First-principles data

Mg₃HfBe₂B₂₆(100) surface [P1̄] / r2SCAN+rVV10 / CBM depth below vacuum (semi-local functional): 3.86 eV / ionization energy (IE) calculated with a semilocal XC functional: 4.53 eV
ordered ThCd₀.₅Zn₀.₅AsN(121) surface [Pccm] / r2SCAN+rVV10 / CBM depth below vacuum (semi-local functional): 3.02 eV / ionization energy (IE) calculated with a semilocal XC functional: 4.02 eV
ordered Ge₀.₀₅Si₀.₉₅C(010) surface [Pm] / r2SCAN+rVV10 / CBM depth below vacuum (semi-local functional): 3.37 eV / ionization energy (IE) calculated with a semilocal XC functional: 5.87 eV
Cs2PtTe2S [P1], (100) surface / r2SCAN+rVV10 / CBM depth below vacuum (semi-local functional): 2.02 eV / ionization energy (IE) calculated with a semilocal XC functional: 3.29 eV